Calculations on HfO2:(La,Ta) in the polar Pca2₁ phase, on 12.5% and 12.5% of cation sites respectively (unstressed, one Hf24La4Ta4O64 special quasi-random structure, single-domain, long axis labelled 1, positive 3 along the polarization relative to the fluorite parent phase) with PBEsol (remark: not checked against measurements; the polar phase is strongly distorted) yield a C11 of 194 GPa, a C22 of 336 GPa, a C33 of 318 GPa, a C23 of 120 GPa, a C13 of 60 GPa and a C12 of 83 GPa.
Calculations on w-GaN with 6.25% O on the anion sublattice and 2.08% compensating vacancies on the cation sublattice (Ga47N45O3 periodic cell, no epitaxial constraint, relaxed lattice, free of domain walls) with r2SCAN+rVV10 (remark: not checked against measurements) yield a C11 of 347 GPa, a C12 of 131 GPa, a C13 of 95 GPa, a C33 of 381 GPa and a C44 of 91 GPa.
With PBEsol, we obtain for wurtzite-type AlN with yttrium substituted on 33.3% of the cation sites ((0001)-oriented film at +1% biaxial strain, single Al32Y16N48 special quasirandom structure, monodomain) (remark: not checked against measurements) a C11 of 239 GPa, a C12 of 125 GPa, a C13 of 116 GPa, a C33 of 198 GPa and a C44 of 79 GPa.
With r²SCAN, we obtain for polar orthorhombic (Pca21) HfO2 with Er on 6.25% of the cation sites and compensating vacancies on 1.56% of the O sites (unstressed, one Hf30Er2O63 special quasi-random structure, single-domain, long axis labelled 1, positive 3 along the polarization relative to the fluorite parent phase) (remark: not checked against measurements) a C11 of 368 GPa, a C22 of 397 GPa, a C33 of 396 GPa, a C23 of 130 GPa, a C13 of 111 GPa and a C12 of 144 GPa.